First-principles data

Task: estimate the LDA on r²SCAN+rVV10 geometries result for a free-standing (011) slab of polar orthorhombic (Pca21) HfO2 with 12 cation layers (polar axis c, bare) (remark: not checked against measurements; it may have no barrier to the lower form; only metastable).
Answer: vacuum level at the polarization's positive face minus that at its negative face -3.16 eV